Q: What does ωB97M-V/SMD//B3LYP-D4 give for the aqueous cleavage of the Si-O bond of Si(OPO(OH)2)(OSiH3)2-OSiH3 (a cluster model of SiO2) by HF2⁻ (1 M etchant, 3 more waters treated explicitly, associative channel) (remark: this method missed its lab check)?
A: The electronic energy of the product complex relative to the separated reactants is -86.4 kJ/mol.

Task: estimate the ωB97X-D3(BJ) result for gaseous AlH2(NMe2)⁺ (doublet, cation of: (dimethylamido)dihydridoaluminium).
Answer: Hirshfeld charge on the Al atom 0.72 e, Hirshfeld charge on each lone H on the central Al -0.11 e, Hirshfeld charge on the dimethylamido ligand 0.50 e, Hirshfeld spin population on the Al atom 0.05, Hirshfeld spin population on each lone H on the central Al 0 and Hirshfeld spin population on the dimethylamido ligand 0.95